Calculated properties

| Formula | Symmetry | Case | Functional | Average DOS within approximately ±0.4 eV of the Fermi level [states/eV per atom] |
|---|---|---|---|---|
| Ti4NbC3N2 | R-3m | neutral Nb vacancy, 40-atom cell | r2SCAN+SOC | 0.238 |
| RuIr3 | I4/mmm | Pd substituting for Ru, 1 in 8 | HSE06 hybrid DFT | 0.662 |